Calculated properties

We ran r2SCAN+rVV10 on tricarbonyl(trimethylenemethane)ruthenium adsorbed on a full inhibitor layer of isopropanol (bound by iPrOH → C3H7O* + ½ H2; 3.8 per nm²) on clean (0001) facet of Ru (simulation cell cross-section 1.57 nm²) (remark: it binds more strongly between the inhibitors) and found that its minimum O(molecule)–H(inhibitor) distance is 2.60 Å, its height of the precursor Ru atom above the topmost heavy atom of the undisturbed layer is 2.8 Å and its adsorbate net charge from Bader analysis is -0.03 e.

We ran HSE06 on r2SCAN geometries on InGaZnO4 (R3m) with Y on 25% of the Ga sites (3.1×10²¹ cm⁻³) (crystal with Ga and Zn in separate layers, periodic array of neutral dopants, at the undoped r2SCAN lattice, no spin-orbit coupling) (remark: not checked against measurements) and found that its energy shift of the top of the valence band on doping, with the cores of the host atoms lined up is 0.023 eV, its VBM spectral weight is 93 %, its VBM weight on Y is 0.7 %, its doping-induced conduction band edge shift (aligned at the host cores) is 0.188 eV, its spectral weight PKm(k) of the conduction band edge state is 89 % and its CBM weight on Y is 2.8 %.

We ran optB88-vdW//rev-vdW-DF2 on the reaction Rh(CH3CH(CH2)CH3)(PF3)2* → Rh(CH3C(CH2)CH3)(PF3)2* + H* on Al/Rh-terminated RhAl(110) (remark: the same calculation in rev-vdW-DF2 missed its lab check; further bonds break past the saddle) and found that its Ea from the adsorbed reactant is 0.54 eV.

We ran transition-state theory on optB88-vdW//r2SCAN+rVV10 on the reaction O-H* + Hf(NMe2)4 → O-Hf(NMe2)3* + HNMe2 (Hf(NMe2)4 = tetrakis(dimethylamido)hafnium) at a full inhibitor layer of ethanol (bound by EtOH + OH* → C2H5O* + H2O; 4.7 per nm²), less one molecule per cell, on amorphous Ta2O5 with 4.7 OH per nm² (1.27 nm² cell, gas at 10 Pa) (remark: not checked against measurements; an upper limit; one patch of a glass that a learned potential made; the slab has a lower form; with estimated vibrations) and found that its log10 of the reactive sticking coefficient at 250 °C is 0.0.

We ran rev-vdW-DF2 on Cl–H bond cleavage in adsorbed HCl, leaving Cl* and H*, on Al3Ta(110) with Al termination (remark: this method missed its lab check) and found that its Ea from the adsorbed reactant is 0.15 eV and its TS energy vs. gas-phase reactant is -0.13 eV.

We ran DFT-r2SCAN on an O atom (bonded to 4 In at 2.11 to 2.19 Å) in amorphous In2O3 (defect-free, quenched sample 4) (remark: such values missed their lab check; a learned potential made the glass) and found that its ¹⁷O quadrupole coupling constant (C_Q) is -1.18 MHz and its electric-field-gradient (EFG) asymmetry η is 0.44.

We ran PBEsol + defect scattering theory on an interstitial chlorine atom in trinickel silicide (space group No. 221) (remark: not checked against measurements; a host atom left its site as it relaxed; may not be converged with the cell's size) and found that its residual resistivity per atomic percent in the dilute limit is 114 μΩ cm per at.%.

We ran scalar-relativistic Hartree-Fock on an isolated pair of neutral Pd and Hf atoms (lowest electronic state found, relative to the separate atoms) (remark: not checked against measurements; lacks spin-orbit coupling, which matters here) and found that its E_int at R = 1.1 Å is 139.0 eV, its E_int at R = 1.2 Å is 86.01 eV, its E_int at R = 1.3 Å is 53.53 eV, its E_int at R = 1.4 Å is 33.41 eV, its E_int at R = 1.5 Å is 20.49 eV and its E_int at R = 1.6 Å is 12.30 eV.

We ran r2SCAN+rVV10 on antipolar orthorhombic (Pbca) ZrO2 with Lu on 6.25% of the cation sites and compensating vacancies on 1.56% of the O sites (stress-free, one quasi-random Zr30Lu2O63 cell) and found that its average Bader charge of Lu is 2.20 e, its average Bader charge of Zr is 2.69 e and its average Bader charge of O is -1.35 e.

We ran DFT-HSE06 on an N vacancy near the Si3N4/Al0.25Ga0.75N interface, polar faces of Al0.25Ga0.75N (5.3 Å inside the a-Si3N4 layer, measured from interface 2 with the N-face (000-1) of Al0.25Ga0.75N, site bonded to 3 Si atoms) (remark: one site in one model; includes a wider rearrangement of the stack; this method missed its lab check) and found that its E(+1/-1) − EV, with EV of Al0.25Ga0.75N is 3.72 eV, its (+1/-1) charge transition level below the CBM of Al0.25Ga0.75N is 0.01 eV, its (+1/-1) charge transition level above the a-Si3N4 VBM is 3.01 eV and its (+1/-1) charge transition level below the CBM of amorphous Si3N4 is 1.43 eV.

We ran r2SCAN+rVV10 on a vacancy of N at the 180° domain wall on (10-10) in wurtzite AlN (the zigzag inversion boundary IDB*, charge +3, one defect per 93 Å² of wall) (remark: not checked against measurements; uncorrected for its images' field, which can attract the wall) and found that its binding energy of the defect to the domain wall, positive for attraction is 0.549 eV and its abs(E_domain 1 − E_domain 2) of the defect is 0.000 eV.

When gaseous RuBr(CO)2 (name: bromodicarbonylruthenium) is calculated with binary-encounter-Bethe (BEB) theory on Hartree-Fock orbitals with an ωB97M-V threshold (remark: not checked against measurements; Hartree-Fock's electronic state may differ from DFT's), the total electron ionization cross section at 10 eV is 0.118 Å², the total electron ionization cross section at 12 eV is 0.825 Å², the total electron ionization cross section at 15 eV is 2.47 Å², the total electron ionization cross section at 20 eV is 5.02 Å², the total electron ionization cross section at 30 eV is 9.13 Å² and the total electron ionization cross section at 50 eV is 12.6 Å².

When an ordered monolayer of the thiol C8H18S (R-SH → RS* + ½ H2, R = octyl) on clean Ta(110) single-crystal surface (2-molecule cell, 3.72 molecules/nm²) is calculated with rev-vdW-DF2, the number of tail bonds in the gauche conformation is 0 per cell, the mean count of surface attachment bonds is 4 per molecule and the mean bonding distance between sulfur in the molecule and tantalum in the surface is 2.59 Å.

When a surface O atom (bonded to H and Zr, and to C of the adsorbate; 0.7 Å above the adsorbate-free surface's top heavy atom) beside intact adsorbed hexafluoroacetylacetone (enol) on hydroxylated monoclinic ZrO2(-111) surface (4.5 bridging OH/nm²) (surface coverage 0.75 nm⁻²) is calculated with r2SCAN ΔSCF on r2SCAN+rVV10 geometries (remark: its lab check passed, but had no case like this; at best metastable, as a reacted form is lower; a bond of the surface opens), the O 1s XPS peak position on a binding-energy scale zeroed at the adsorbate-free surface's vacuum level and calibrated with one measured line is 537.87 eV, the O 1s chemical shift referenced to the substrate's own O 1s line is 3.21 eV, the initial-state component of the O 1s binding energy shift with respect to the substrate line is 2.05 eV and the O 1s final-state shift vs. the substrate line is 1.16 eV.

When the gas-phase dissociative electron attachment e⁻ + InH(OMe) → InH⁻ + OCH3 is calculated with r2SCAN-D4//ωB97X-D3(BJ) (remark: not checked against measurements), the 0 K thermochemical limit for the reaction is 1.42 eV.

We ran RPA+rSE@PBEsol//r2SCAN+rVV10 on HNMe2 adsorbed on a free monolayer of MoS2 (adsorbed as the whole molecule, 0.72 per square nanometre) (remark: not checked against measurements) and found that its adsorption energy (negative if bound) is -0.44 eV.

When polar orthorhombic (Pca21) Hf0.5Zr0.5O2 ((001) epitaxial film, +1% biaxial strain, alloy modeled by one Hf16Zr16O64 SQS, polarization reversal of 32 formula units along the lowest path found without constraints) is calculated with r2SCAN+rVV10 (remark: the saddle is unconfirmed), the cell volume per cation at the saddle point is 34.40 Å³ and the computed band gap (at the transition state) is 4.66 eV.

We ran ωB97M-V//ωB97X-D3(BJ) on the gas-phase dissociation RuCpEt(CO)2⁺ → RuEt(CO)2 + Cp⁺ (remark: not checked against measurements) and found that its fragmentation energy at 0 K is 4.46 eV.

When an In atom (in CH3In; bonded to C, and to 3 Ir of the surface) of reacted InMe3 (split into CH3In (on Ir) and 2 × CH3 (on Ir)) on p(2×2)-O/Ir(111) (0.25 ML, fcc hollow) (surface coverage 0.98 nm⁻²) is calculated with RPBE ΔSCF on r2SCAN+rVV10 geometries (remark: its lab check passed, but had no case like this; its calibration, in a metal, may not carry over; other products may be lower), the In 3d5/2 binding energy (referenced to the Fermi level, calibrated to one measured line) is 444.18 eV.

We ran ωB97M-V without VV10//ωB97X-D3(BJ) on gaseous Nb(NtBu)Br (name: bromo(tert-butylimido)niobium) (remark: not checked against measurements) and found that its mean static electronic polarizability volume α′ is 21.3 Å³.

We ran r2SCAN+rVV10 on an N atom (bonded to H, N and C) of intact adsorbed benzotriazole on Mo(110) slab with a p(2×1) array of O adatoms in threefold-coordinated hollows (½ monolayer) (surface coverage 0.89 nm⁻²) and found that its length of the N–H bond is 1.02 Å, its internuclear distance of the nitrogen-nitrogen bond is 1.34 Å, its length of the N–C bond is 1.37 Å and its height above the topmost non-hydrogen atom of the adsorbate-free surface is 1.9 Å.

When a Pca2_1 HfO2 (011) slab in vacuum (8 cation layers) (polarization along c, 1 OH⁻ adsorbed on the positive surface and 1 H⁺ on the negative surface per 37 Å² cell) is calculated with r2SCAN+rVV10 (remark: not checked against measurements), the interlayer spacing between cation layers 7 and 8 (numbered from the positively polarized surface) is 1.603 Å.

We ran ωB97M-V//r2SCAN+rVV10 on SiF2 on α-cristobalite SiO2(101) with 4.9 single silanols per nm² (coverage 0.61 per nm², reacted: SiOHF2 (with OH from the surface, on Si)) (remark: the same calculation in r2SCAN+rVV10 missed its lab check; other products may be lower) and found that its adsorption energy with surface reaction, referenced to the gas-phase molecule (exothermic negative) is -1.47 eV.

When F–H bond cleavage in adsorbed HF, leaving F* and H*, on NbSi2(10-12) with Si termination is calculated with optB88-vdW//rev-vdW-DF2 (remark: not checked against measurements), the ΔE of reaction with adsorbates at infinite separation is -1.53 eV.

When gaseous MoSCl2 (name: dichlorosulfidomolybdenum) is calculated with ωB97X-D3(BJ), the harmonic wavenumber of normal mode 1 of 6 in order of increasing frequency is 84 1/cm, the harmonic wavenumber of normal mode 2 of 6 in order of increasing frequency is 105 1/cm, the harmonic wavenumber of normal mode 3 of 6 in order of increasing frequency is 123 1/cm, the harmonic wavenumber of normal mode 4 of 6 in order of increasing frequency is 396 1/cm, the harmonic wavenumber of normal mode 5 of 6 in order of increasing frequency is 447 1/cm and the harmonic wavenumber of normal mode 6 of 6 in order of increasing frequency is 620 1/cm.

When the reaction HF(g) → F(surface) + 1/2 H2(g) on initially bare TiN(100), after adsorbing 16.8 F per nm² (0.71 nm² cell) is calculated with r2SCAN+rVV10 (remark: not checked against measurements; a rebuilt layer, which a real surface needn't reach; the slab may be too thin), the average reaction energy from zero to this coverage is -1.21 eV.

We ran HSE06-D3(BJ)//r2SCAN+rVV10 on the etch step (*C)3SiH + NF2(g) → (*C)3Si• + NHF2(g) (NF2• taking H) on 4H-SiC(0001) slab whose top-layer Si atoms are each capped with a single H (supercell cross-section 0.98 nm²) (remark: on the hexagonally stacked one of this polytype's two terraces) and found that its lowest unoccupied eigenvalue of the reacted slab, referenced to the vacuum level, with no gas-phase products present is -3.43 eV.

We ran DFT-PBEsol on interstitial O at the coincidence interface of Si-terminated CoSi2(111) with β-Si3N4(0001) (one solute atom per 0.49 nm², matched at 4:1 surface cells, rotated by 0°, Si3N4 strained by -1.2% and -1.2%) (remark: the same calculation in r2SCAN missed its lab check; an idealized interface, with no sites tried inside the Si3N4; the fracture surfaces are metastable; includes a transfer of charge that parted faces wouldn't have) and found that its change in ideal work of separation per segregant atom, Rice-Wang thermodynamic model, segregant on the Si3N4 fracture surface (negative if embrittling) is 1.99 eV.

We ran DFT-HSE06 on diffusion of the Al_Ga-V_Ga complex in gallium arsenide (path: the lowest for long-range travel, charge -3) (remark: a rival form or path lies close; the same calculation in r2SCAN missed its lab check) and found that its lowest principal component of the activation elastic dipole tensor, transition state minus the orientation average of the ground state (positive if the crystal expands) is -3.3 eV, its intermediate principal value of the saddle-point elastic dipole tensor relative to the orientation-averaged ground state (positive = expansive) is -0.5 eV and its highest principal value of the activation elastic dipole tensor (saddle point minus orientation-averaged ground state, positive for expansion) is 5.1 eV.

We ran DFT-r2SCAN on a carbon atom occupying a zirconium lattice site in ordered Hf0.5Zr0.5O2 (space group No. 2) (ordered alloy) and found that its unpaired electron count at charge -2 is 0.0.

We ran r2SCAN ΔSCF on r2SCAN+rVV10 geometries on a Cl atom (bonded to Si; Cl-Si 2.08 Å) of intact adsorbed SiMeCl3 on am-Al2O3 with a surface OH concentration of 7.2 per nm² (surface coverage 0.90 nm⁻²) (remark: its lab check passed, but had no case like this; one small patch, and a learned potential made the glass; the surface is metastable, as it has a lower form; at best metastable, as a reacted form is lower; a bond of the surface opens) and found that its Cl 2p3/2 XPS peak position on a binding-energy scale zeroed at the adsorbate-free surface's vacuum level and calibrated with one measured line is 204.55 eV.

We ran DFT-r2SCAN on interfacial Ta in the Mo(110)/Si3N4(0001) coincidence interface (beta polymorph of Si3N4) (most open Mo site substituted (one solute per 1.05 nm²), 15:2 commensurate cells, misorientation 19.5°, Si3N4 strains 3.6% and 1.5%) (remark: not checked against measurements; an idealized interface, with no sites tried inside the Si3N4) and found that its energy change on moving the solute from a substitutional site in bulk Mo to the segregation site is -0.19 eV.